First-principles data

crystal  symmetry  case  method  surface energy σ [J/m^2]
Zn2Ni3SbO8  P4332  (110) surface  DFT-r2SCAN  1.50
MoGa2  No. 180  (11-21) surface plane  DFT-r2SCAN  1.42
kesterite AgCuZnSnSe4  -  (101) surface plane  DFT-r2SCAN  0.34
CoZn3  No. 139  (112) surface plane  DFT-r2SCAN  1.35
VCr2C  No. 63  (010) surface plane, NM calculation  DFT-r2SCAN  2.96
HgZnS2  No. 122  (100) surface plane  DFT-r2SCAN  0.47
Hf3Sn  No. 86  (120) surface plane  r²SCAN+rVV10  1.86
La5Si3  No. 12  (101) surface plane  DFT-r2SCAN  0.84